DFT results

ordered Sc2Zr0.5Ti0.5In3 (I4/mmm, #139) by r2SCAN → volume 21.7 Å³ per atom
BeCaSe2 (I-42d, #122) by LDA → volume 20.4 Å³ per atom
Al3NAs2 (I-4m2), +0.75% uniaxial strain along [110] by mBEEF → volume 17.7 Å³ per atom
Ga2ZnGeN4 (I-42m, #121) by PET-OMAD-S+D3(BJ) (machine-learned potential) → volume 11.1 Å³ per atom